Simulation summary

According to optB88-vdW, monoclinic Ba₂Ca₂Ag₄AsP₃ (space group Cm, monoclinic) (remark: doubtful: it includes the strain energy of another functional's geometry) has a mixing energy relative to BaCaAg₂As₂ and BaCaAg₂P₂ in the P3̄m1 structure of 2.310 meV atom⁻¹.